{"compound": "amorphous InGaZnO4 of low density (5.24 g/cm³)", "system": "In atom (bonded to 6 O; 3.40 Å from the defect) at an O vacancy holding two H (charge 0; as two H on metals; the missing O was bonded to 1 In, 1 Ga and 1 Zn; nearest metals Ga at 1.7 Å, Zn at 1.8 Å, In at 2.7 Å, Zn at 2.8 Å and In at 3.5 Å)", "method": "r2SCAN", "remark": "such values missed their lab check, which had only other elements; a learned potential made the glass", "quadrupole coupling constant C_Q of ¹¹⁵In [MHz]": 201, "electric field gradient asymmetry parameter": 0.76}
{"compound": "gas-phase reaction Zn(NiPr2)2 → ZnH(NiPr2) + iPrN=CMe2", "method": "transition-state theory on CCSD(T)//PBE0-D3(BJ)", "remark": "not checked against measurements", "log10 k∞ (s⁻¹) at 200 °C": -5.7, "log10 k∞ (s⁻¹) at 300 °C": -2.3, "log10 k∞ (s⁻¹) at 400 °C": 0.1}
{"compound": "antipolar Pbca ZrO₂ (100) slab in vacuum (6 cation layers)", "system": "indices for (a, b, c) = (10.1, 5.3, 5.1) Å, substitutional NH on O sites, 2 per 27 Å² on each side", "method": "r2SCAN+rVV10", "remark": "not checked against measurements", "mean nearest-neighbor cation–anion distance in cation layer 1 from the surface (two-face average) [angstrom]": 2.111, "mean nearest-neighbor cation–anion distance in cation layer 2 from the surface (two-face average) [angstrom]": 2.157, "mean nearest-neighbor cation–anion distance in cation layer 3 from the surface (two-face average) [angstrom]": 2.152}
{"compound": "gas-phase reaction Ti(N(CH3)2)3Cp → Ti(N(CH3)2)2Cp + N(CH3)2", "method": "CCSD(T)//PBE0-D3(BJ)", "remark": "not checked against measurements", "molar reaction enthalpy at 298 K [kJ mol⁻¹]": 296.7}
{"compound": "a-InGaZnO (In:Ga:Zn = 1:3:2)", "system": "In atom (neighbours O at 1.98, 2.07, 2.11 and 2.11 Å; nearest metal Zn at 3.07 Å; 2.64 Å from the defect) at an O vacancy (charge +1; the missing O was bonded to 1 In, 1 Ga and 2 Zn; nearest metals Ga at 1.6 Å, Zn at 1.8 Å, In at 2.6 Å, Zn at 2.8 Å and Ga at 3.4 Å)", "method": "LAK on r2SCAN geometries", "remark": "not checked against measurements; a learned potential made the glass; the isotropic part lacks core polarization; this form is never the stable one in HSE06", "isotropic hyperfine constant A_iso of ¹¹⁵In [MHz]": -44.3, "¹¹⁵In HFCC (smallest-magnitude principal component) [MHz]": -42.8, "middle eigenvalue of the In-115 hyperfine matrix (ordered by magnitude) [MHz]": -44.8, "largest-magnitude principal value of the ¹¹⁵In hyperfine tensor [MHz]": -45.5}
{"compound": "RhAl", "space_group": "Pm-3m", "system": "free-standing 0.48 nm diameter [100] nanowire, 4 atoms per repeat, as Al2Rh2, 300 K, current along the wire", "method": "RPBE on rescaled r2SCAN geometries", "remark": "not checked against measurements", "conductance in the ballistic limit [G₀]": 2.03, "conductance per unit cross-section in the ballistic limit [×10¹⁵ S/m²]": 0.863, "ballistic conductance per area normalized to the bulk value": 1.80, "relative conductivity σ/σ_bulk (constant-τ approximation, same τ for both)": 1.58, "percentage of ballistic conductance carried by majority-spin electrons [%]": 49}
{"compound": "reaction Mo((CH3)3CN)2(N(CH3)2)2* → Mo(CH3C(CH2)(CH3)N)((CH3)3CN)(N(CH3)2)2* + H* on Mo(110) precovered with 4.6 O per nm²", "system": "periodic surface cell of 1.75 square nanometres", "method": "harmonic transition-state theory on RPBE//rev-vdW-DF2", "remark": "may be too fast, as any rise to the separated fragments isn't counted", "log10(reaction probability per collision from the gas) at 300 °C, site blocking by the layer ignored": -26.4}
{"compound": "β-Si₃N₄(0001) (NH₂: 6.0 nm⁻², NH: 6.0 nm⁻²)", "system": "band of the bend of NH bonded to two Si (the higher in wavenumber of 2 such; 3 modes per cell) at the reacting site after the step N-H* + SiH2I2 → N-SiH2I* + HI, slab model with a cell area of 1.5 nm²", "method": "rev-vdW-DF2", "remark": "such values missed their lab check in r2SCAN+rVV10; the product may have lower forms", "intensity-weighted mean harmonic frequency [cm-1]": 1175}
{"compound": "Nb", "space_group": "Im-3m", "system": "free-standing 0.83 nm diameter [110] nanowire, 14 atoms per repeat, 300 K, current along the wire", "method": "PBEsol + non-self-consistent spin-orbit coupling on rescaled r2SCAN geometries", "remark": "not checked against measurements; functionals differ widely on its moments; run without spin, though it may be magnetic", "conductance in the ballistic limit [G₀]": 5.68, "conductance per unit cross-section in the ballistic limit [×10¹⁵ S/m²]": 0.824, "ballistic conductance per area normalized to the bulk value": 0.431, "relative conductivity σ/σ_bulk (constant-τ approximation, same τ for both)": 0.245}
{"compound": "P21/c Hf₀.₅Zr₀.₅O₂ co-doped with 6.25% Sc on the cation sublattice and 3.12% F on the anion sublattice", "system": "zero stress, one Hf₁₅Zr₁₅Sc₂O₆₂F₂ special quasirandom structure (SQS)", "method": "r2SCAN+rVV10", "monoclinic angle β [deg]": 99.3, "volume per cation [Å^3]": 34.65}
{"compound": "corundum (aluminium oxide)", "system": "C_Al–V_Al, charge +2, spin 2, about C1 symmetry, nucleus: O with 4 Al at 1.87 to 2.00 Å, 4.9 Å from the atom with the most spin", "method": "DD-PBE0 on HSE06 geometries", "remark": "the ground state is unsure", "¹⁷O A_iso [MHz]": -8.00, "anisotropic ¹⁷O hyperfine coupling constant b (A∥ = a + 2b) [MHz]": -5.83, "¹⁷O NQCC [MHz]": 3.15, "site spin magnetisation (Voronoi-cell integration) [electrons]": 0.132}
{"compound": "NiAl", "space_group": "Pm-3m", "system": "step along [001] on the (110) surface, unreconstructed, one layer high, from the vicinal (210) surface with terraces 6.1 Å wide, lowest-energy edge termination in PBEsol at midway chemical potentials, whose least coordinated atom is Al with 8 neighbours, with 0.5 more Al atoms per period than the crystal and its terraces would have", "method": "LDA on rescaled PBEsol geometries", "remark": "such dipoles came out smaller than the few measured ones", "step-edge dipole p_step per unit cell along the step (positive if the work function drops) [D]": 0.228}
{"compound": "clean RuAl(110)", "system": "surface Al atom (bonded to 6 Ru and 4 Al, and to Cl of the adsorbate; level with the adsorbate-free surface's top heavy atom) beside reacted AlMeCl2 (split into CH3AlCl (on Ru) and Cl (on Al and Ru)), areal coverage of 1.00 per square nanometer", "method": "RPBE ΔSCF on r2SCAN+rVV10 geometries", "remark": "its lab check passed, but had no case like this; other products may be lower", "Al 2p3/2 BE shift from the substrate signal [eV]": 0.78}
{"compound": "decomposition of surface-bound CH₂C to surface-bound CHC and hydrogen adatom on Ir(211)", "method": "optB88-vdW//rev-vdW-DF2", "remark": "the same calculation in rev-vdW-DF2 missed its lab check", "forward barrier Ea,fwd, referenced to the adsorbed reactant [eV]": 0.40}
{"compound": "amorphous In-Zn mixed oxide with a molar In-to-Zn ratio of 1:3", "system": "In atom (with a share of the trapped electrons; neighbours O at 2.17, 2.22, 2.24 and 2.52 Å; nearest metal Zn at 2.82 Å; 1.39 Å from the defect) at an O vacancy (charge 0; the missing O was bonded to 2 In and 2 Zn; nearest metals In at 1.4 Å, Zn at 2.1 Å, In at 2.7 Å, Zn at 3.2 Å and Zn at 3.3 Å)", "method": "r2SCAN", "remark": "not checked against measurements; a learned potential made the glass; includes a lasting rearrangement of the glass; with the core hole its sign may differ", "initial-state chemical shift of the In 1s binding energy from its mean in the defect-free film [eV]": 0.39, "In 1s binding energy shift without final-state effects, relative to the same atom in the absence of the defect [eV]": 0.31}
{"compound": "OH-terminated amorphous SiO₂ (4.1 OH nm⁻²)", "system": "reaction O-H* + RuO4 → O-RuO3(OH)* at a full inhibitor layer of CF3COOH (bound by CF3COOH + OH* → C2O2F3* + H2O; 3.4 per nm²), 1.45 nm² periodic slab model", "method": "r2SCAN+rVV10", "remark": "not checked against measurements; one patch of a glass that a learned potential made; the slab has a lower form", "ΔE‡ relative to the separated reactants [eV]": 1.36, "energy barrier with respect to the adsorbed state [eV]": 1.82, "TS energy on the inhibited surface relative to that on the uninhibited surface, each at its best site [eV]": 0.72, "final-state energy with products adsorbed, relative to reactants at infinite separation [eV]": 1.25}